Calculated properties

Q: What does LAK on r2SCAN geometries give for a Ga atom (bonded to 5 O; 3.38 Å from the defect) at interstitial H (charge -1; as H on metal; nearest metals Zn at 1.8 Å, In at 1.9 Å, Ga at 2.6 Å, Zn at 2.7 Å and Ga at 3.4 Å) in underdense amorphous InGaZnO<sub>4</sub> of density 5.53 g/cm³ (remark: such values missed their lab check; a learned potential made the glass; usually not the lowest form at this charge)?
A: The ⁷¹Ga C_Q is -20.6 MHz.

Task: estimate the r²SCAN result for a Ga atom (bonded to 4 O; 2.97 Å from the defect) at interstitial H (charge -1; as a hydroxyl; nearest metals In at 2.5 Å, In at 2.6 Å, In at 2.8 Å, Zn at 2.8 Å and Ga at 3.0 Å) in amorphous mixed oxide of indium, gallium and zinc in the atomic proportions 1:1:2 (remark: such values missed their lab check; a learned potential made the glass; metals trap two of the electrons, and in HSE06 such forms are almost never as stable as charge +1; includes a lasting rearrangement of the glass).
Answer: ⁷¹Ga C_Q -8.4 MHz and η (EFG) 0.27

Q: What does HSE06 on r2SCAN geometries give for a Ga atom (bonded to 4 O; 3.18 Å from the defect) at interstitial H (charge +1; as a hydroxyl; nearest metals Zn at 2.5 Å, In at 2.6 Å, In at 2.7 Å, In at 3.1 Å and Ga at 3.2 Å) in amorphous mixed oxide of indium, gallium and zinc in the atomic proportions 5:1:6 (remark: such values missed their lab check; a learned potential made the glass)?
A: The ⁷¹Ga C_Q is 15.9 MHz.

Task: estimate the LAK on r2SCAN geometries result for a Ga atom (bonded to 4 O at 1.82 to 1.92 Å) in amorphous mixed oxide of indium, gallium and zinc in the atomic proportions 1:3:2 (sample 1, generated by quenching, no defect introduced) (remark: such values missed their lab check; a learned potential made the glass).
Answer: ⁷¹Ga C_Q -15.5 MHz

Q: What does HSE06 on r2SCAN geometries give for a Ga atom (bonded to 5 O; 3.78 Å from the defect) at an O vacancy (charge 0; the missing O was bonded to 1 In and 2 Ga; nearest metals Ga at 1.5 Å, Ga at 1.6 Å, In at 2.3 Å, In at 3.5 Å and Ga at 3.6 Å) in amorphous indium gallium oxide with an atomic In:Ga ratio of 1:1 (remark: such values missed their lab check; a learned potential made the glass; includes a lasting rearrangement of the glass)?
A: The ⁷¹Ga C_Q is 13.7 MHz.

Q: What does r²SCAN give for a Ga atom (bonded to 4 O; 3.85 Å from the defect) at interstitial H (charge +1; as a hydroxyl; nearest metals Ga at 2.5 Å, In at 2.7 Å, In at 3.0 Å, In at 3.3 Å and Zn at 3.5 Å) in amorphous In-Ga-Zn oxide (In:Ga:Zn = 2:1:1) (remark: such values missed their lab check; a learned potential made the glass)?
A: The ⁷¹Ga C_Q is 20.2 MHz and the η (EFG) is 0.25.

Task: estimate the r²SCAN result for a Ga atom (bonded to 4 O at 1.78 to 2.12 Å) in amorphous In-Ga-Zn oxide (In:Ga:Zn = 3:1:1) (defect-free, quenched sample 4) (remark: such values missed their lab check; a learned potential made the glass).
Answer: ⁷¹Ga C_Q 37.1 MHz and η (EFG) 0.63

Task: estimate the HSE06 on r2SCAN geometries result for a Ga atom (bonded to 4 O; 3.26 Å from the defect) at interstitial H (charge -1; as a hydroxyl; nearest metals Ga at 2.6 Å, Zn at 2.7 Å, Ga at 3.1 Å, Ga at 3.2 Å and Ga at 3.3 Å) in amorphous gallium zinc oxide with an atomic Ga:Zn ratio of 5:1 (remark: such values missed their lab check; a learned potential made the glass; metals trap two of the electrons, and in HSE06 such forms are almost never as stable as charge +1; includes a lasting rearrangement of the glass).
Answer: ⁷¹Ga C_Q 15.0 MHz

Task: estimate the LAK on r2SCAN geometries result for a Ga atom (bonded to 4 O; 3.58 Å from the defect) at interstitial H (charge +1; as a hydroxyl; nearest metals Ga at 2.4 Å, Ga at 2.5 Å, Ga at 2.6 Å, Ga at 2.7 Å and Ga at 3.2 Å) in Ga<sub>2</sub>O<sub>3</sub> in the amorphous state (remark: such values missed their lab check; a learned potential made the glass; the sign means little, as η is near 1).
Answer: ⁷¹Ga C_Q -16.9 MHz

Q: What does HSE06 on r2SCAN geometries give for a Ga atom (bonded to 4 O; 2.66 Å from the defect) at interstitial H (charge -1; as a hydroxyl; nearest metals Zn at 2.7 Å, Ga at 2.7 Å, Zn at 2.7 Å, In at 2.8 Å and In at 3.0 Å) in amorphous In-Ga-Zn oxide (In:Ga:Zn = 4:2:3) (remark: such values missed their lab check; a learned potential made the glass; metals trap two of the electrons, and in HSE06 such forms are almost never as stable as charge +1; includes a lasting rearrangement of the glass; the sign means little, as η is near 1)?
A: The ⁷¹Ga C_Q is 23.7 MHz.

Q: What does r²SCAN give for a Ga atom (bonded to 5 O; 3.88 Å from the defect) at an O vacancy holding two H (charge 0; as two H on metals; the missing O was bonded to 1 In and 2 Ga; nearest metals Ga at 1.9 Å, Ga at 2.0 Å, In at 2.3 Å, In at 3.2 Å and Ga at 3.2 Å) in amorphous indium gallium oxide with an atomic In:Ga ratio of 3:1 (remark: such values missed their lab check; a learned potential made the glass)?
A: The ⁷¹Ga C_Q is 7.4 MHz and the η (EFG) is 0.66.

Task: estimate the LAK on r2SCAN geometries result for a Ga atom (bonded to 4 O at 1.83 to 1.88 Å) (the 2nd highest in coupling of 3 such) in amorphous Ga-Zn oxide (Ga:Zn = 1:2) (defect-free, quenched sample 2) (remark: such values missed their lab check; a learned potential made the glass; the sign means little, as η is near 1).
Answer: ⁷¹Ga C_Q 13.1 MHz